DFT results

Crystal	Space group	Functional	E_mix (ref. BaMg2Sb2 and BaMg2As2, both P-3m1) [meV/atom]
Ba2Mg4Sb3As	Cm	LDA	12.19